1. YCoAl2 (Cmmm): DFT-r2SCAN (remark: With all its spins parallel, the crystal lies 66 meV per spin above this order in r2SCAN, which is far less than in the model. So its spins don't follow the model, and none of these values can be relied on) mean spins with what they induce (Co) 0.90 μB
2. Co(C4H6N8)(N3)2 (P-1): r2SCAN+rVV10 mean spins with what they induce (Co) 3 μB